Computed values

| Crystal | Space group | System | experiment | Method | Result |
|---|---|---|---|---|---|
| AlAs3In4P2 | Imm2, #44 | neutral P vacancy defect (next to 4 In), supercell of 30 atoms | - | DFT (r2SCAN) | calculated width of the largest electronic gap close to EF 0.708 eV; calculated E_LUMO − E_HOMO 0.000 eV |
| Mg3Al2Se6 | R3 | neutral Se vacancy (site 1 of 4), 33-atom cell | - | hybrid DFT (HSE06) | calculated width of the largest electronic gap close to EF 2.851 eV; calculated E_LUMO − E_HOMO 2.851 eV |
| Al8As5PSb2 | Pm, #6 | - | - | mTASK | calculated width of the largest electronic gap close to EF 1.905 eV; calculated E_LUMO − E_HOMO 1.905 eV |
| tantalum pentoxide | Pmmn, #59 | substitutional Ge impurity at the O site (site 1 of 3), with 2.5% germanium | undoped Ta2O5 (phase not stated): band gap 3.85 eV (crystalline) | hybrid DFT (HSE06) | calculated width of the largest electronic gap close to EF 1.453 eV; calculated E_LUMO − E_HOMO 1.226 eV |
| HfPbS4Tl2 | C2/c, #15 | neutral Tl vacancy defect, supercell of 32 atoms | - | hybrid DFT (HSE06) | calculated width of the largest electronic gap close to EF 1.585 eV; calculated E_LUMO − E_HOMO 0.000 eV |
| Bi4GeTe7 | P-3m1, #164 | substitutional P impurity at the Bi site (site 2 of 2), substitution level 1/12 | undoped Bi4GeTe7 (P-3m1): band gap 0.21 eV (electrical resistivity) | hybrid DFT (HSE06) | calculated width of the largest electronic gap close to EF 0.879 eV; calculated E_LUMO − E_HOMO 0.879 eV |
| LiSeAsS | Cm | - | - | DFT (LDA) | calculated width of the largest electronic gap close to EF 0.440 eV; calculated E_LUMO − E_HOMO 0.440 eV |
| F6PdSr | R-3m, #166 | substitutional S impurity at the F site, substitution level 1/24 | - | hybrid DFT (HSE06) | calculated width of the largest electronic gap close to EF 2.501 eV; calculated E_LUMO − E_HOMO 2.501 eV; total magnetization of the cell 1 μ_B; maximum atom-resolved spin moment 0.632 μ_B |